Computed values

## LaCoNiIr3 (space group #187), (21-30) facet
DFT (r2SCAN) results
surface energy: 2.19 J/m^2

## Mg4Mn3Ga3 (space group P63/mmc)
DFT (r2SCAN) results
largest local moment: 3.47 μ_B
magnetization: 0.00 T
abs(P(E_F)): 0.00 %
energy gain of the FM state over the most stable alternative spin configuration: -19 meV per magnetic atom

## Al3SbO6 (space group #147)
r2SCAN+rVV10 results
formation enthalpy: -2.87 eV per atom

## Hg3Cd4Te6I2 (space group #8)
G0W0 with spin-orbit coupling results
calculated bandgap: 1.71 eV

## Bi2Fe4O9 (space group Pbam)
r2SCAN, by a search for non-collinear orders results
net magnetic moment (non-collinear calculation): 0.00 μB per formula unit

## AlTiN (space group #129)
DFT (r2SCAN) results
net magnetic moment μ: 0.00 μB/atom

## MnTc3O8 (space group #8), without spin polarization
DFT (r2SCAN) results
V/N: 10.1 Å³/atom

## Sc3Ni5Cu7Cd3 (space group #156)
DFT (r2SCAN) results
orientationally averaged coefficient of linear thermal expansion α_L at room temperature from fully quasiharmonic r²SCAN calculations: 14.3 10⁻⁶/K
percentage of the positive CTE contribution offset by negative-Grüneisen modes at room temperature (r2SCAN): 0.00 %

## Co2Be (space group I4/mcm)
DFT (r2SCAN) results
calculated bandgap: 0.00 eV

## PtSnO4 (space group #26)
DFT (r2SCAN) results
V/N: 12.3 Å³/atom

## InWN3 (space group Pbca)
DFT (r2SCAN) results
net magnetic moment μ: 0.00 μB/atom

## zirconium(IV) oxide (space group #87), (100) facet
DFT (r2SCAN) results
surface energy: 0.80 J/m^2
observed: ZrO2 (monoclinic, P21/c): mean surface energy 2.9 J/m² (surface enthalpy, hydrated surface, averaged over facets, calorimetry on nanoparticles)

## La3Si3Sb (space group #12)
DFT (r2SCAN) results
remark: the magnetic order is undecided
net magnetic moment μ: 0.04 μB/atom

## La2TiNbO3N3 (space group R3)
r2SCANh results
calculated bandgap: 2.38 eV

## TaRh6Sb (space group Pmma)
DFT (r2SCAN) results
formation enthalpy: -0.47 eV per atom

## MgNb2RuSe6 (space group #31)
r2SCAN+rVV10 results
remark: the magnetic order is undecided
net magnetic moment μ: 0.01 μB/atom